Computed values

compound  system  method  remark  binding energy of 4 H relative to free atoms (positive = bound), in charge state +1 before and after [eV]
V_Si with 4 H atoms added, near the interface of Si3N4 on Si(001)  in the silicon, 1.2 Å away from interface 1  HISS  one site in one model; the defect moves or rebonds away from this site; includes a wider rearrangement of the stack; not checked against measurements  12.87